crystal & space group & case & functional & remark & defect contribution to the thermal resistivity at room temperature [m K/kW] \\
\hline
β-silicon nitride & #176 & Fe interstitial (Fe$_\text{i}$), 1×10^20 uncharged defects per cm³, each with 2 unpaired electrons, mean over directions & HSE06 (partly with r2SCAN force constants) + T-matrix and Boltzmann transport & the same calculation in r2SCAN missed its lab check; leaves out scattering by the defect's spin or reorientation; may not be converged in the phonon mesh; this method makes the pure crystal's conductivity far too high & 3.4 \\